DFT results

compound  symmetry  case  theory  PBE decomposition energy Ed (compound minus competing-phase mixture) [meV atom⁻¹]
LaIrSi3  I4mm  compare: mixture  PBE against the same mixture  -69
La₃Ba₂As₄  R-3m, #166  compare: mixture  PBE against the same mixture  24
Sc₃CNF₂  P2₁/m, #11  compare: mixture  PBE against the same mixture  14
CuNaS  P4/nmm, #129  compare: mixture  PBE against the same mixture  54
PtThGe  P6₃mc, #186  compare: mixture  PBE against the same mixture  -78
Ca₂SbF₄  P-3m1, #164  compare: mixture  PBE against the same mixture  38
Hf2W2SiH5  P4/nmm  compare: mixture  PBE against the same mixture  38
RbScSiO4  I-4  compare: mixture  PBE against the same mixture  -24